First-principles data

amorphous InGaZnO4 generated with a cooling rate of 270 K/ps, In atom (bonded to 6 O; 3.66 Å from the defect) at interstitial H (charge -1; as H on metal; nearest metals Zn at 1.7 Å, In at 1.9 Å, Zn at 2.6 Å, Ga at 2.8 Å and Ga at 3.0 Å)
functional: r2SCAN meta-GGA
remark: not checked against measurements; a learned potential made the glass; usually not the lowest form at this charge; without the cell's charged background, about 0.2 eV higher per unit of positive charge; with the core hole its sign may differ
In 1s binding energy shift in the initial-state approximation, relative to the In mean in the pristine film: 0.04 eV
initial-state ΔBE(In 1s) vs. the same atom without the defect: -0.30 eV